Calculated properties

Within r2SCAN on r2SCAN+rVV10 geometries, the adsorbed product of the step O-SiMe2(NMe2)* + HCOOH → O-SiMe2(O2CH)* + HNMe2 (earlier: SiMe2(NMe2)2 binds at O-H and loses NMe2 as HNMe2) on (101)-oriented α-cristobalite SiO₂ with a single-silanol surface concentration of 4.9 × 10¹⁴ cm⁻² (coverage 0.61 × 10¹⁴ cm⁻²) (remark: the product may have lower forms) is found to have a change in the vacuum energy level from the adsorbate-free to the adsorbate-covered surface of -0.60 eV.